* CdZnSi2O6 in R3, -1.5% [1-100] uniaxial strain: DFT-PBEsol volume 9.7 Å³ per atom
* CdHgAsCl in P3m1, at p = 0.5 GPa: DFT-PBE lattice constant a 4.521 Å, lattice constant c 7.043 Å, density 5.639 g/cm³, mean distance to the nearest neighbour 2.627 Å, shortest distance from Hg to its first shell of neighbours 2.531 Å, longest distance from Hg to its first shell of neighbours 2.531 Å